First-principles data

[RPBE ΔSCF on r2SCAN+rVV10 geometries] clean (0001) surface of ruthenium, surface Ru atom (bonded to 9 Ru, and to 2 C and Ru of the adsorbate; level with the adsorbate-free surface's top heavy atom) beside reacted tricarbonyl(1,3-cyclohexadiene)ruthenium (split into C8H8O2Ru (on Ru) and CO (on Ru)), coverage 0.99 per nm² (remark: its lab check passed, but had no case like this; other products may be lower): Ru 3d5/2 XPS peak position on a Fermi-referenced binding-energy scale calibrated with one measured line = 279.84 eV, ΔBE(Ru 3d5/2) vs. the substrate peak = -0.16 eV